Simulation summary

## hydroxylated monoclinic HfO$_{2}$($\bar{1}$11) surface (2.3 terminal OH/nm², 2.3 bridging OH/nm²), surface Hf atom (bonded to 6 O, and to O of the adsorbate; 1.8 Å below the adsorbate-free surface's top heavy atom) beside intact adsorbed H2O, adsorption density 0.76 nm⁻²
HSE06 ΔSCF on r2SCAN+rVV10 geometries results
remark: its lab check passed, but had no case like this; less sure for a transition metal in a compound
Hf 4f7/2 chemical shift referenced to the substrate's own Hf 4f7/2 line: 0.17 eV